Computed values

Within r2SCAN, Ti2MoPd [Fm-3m] is found to have a nearest neighbours (Ti–Mo) of 2.71 Å and a nearest neighbours (Ti–Pd) of 2.71 Å.
Al5Co4Ti [P4/mmm, #123] was studied in r2SCAN, where its nearest neighbours (Co–Al) equals 2.45 Å and its nearest neighbours (Ti–Al) equals 2.83 Å.
Within r2SCAN, Ag3MgSr4 [Pmm2, #25] is found to have a nearest neighbours (Mg–Ag) of 2.85 Å, a nearest neighbours (Ag–Ag) of 2.88 Å, a nearest neighbours (Sr–Ag) of 3.34 Å and a nearest neighbours (Sr–Mg) of 3.47 Å.
ReAg3Cl2F6 [C2/m, #12] was studied in r2SCAN, where its nearest neighbours (Re–F) equals 1.90 Å and its nearest neighbours (Ag–Cl) equals 2.48 Å.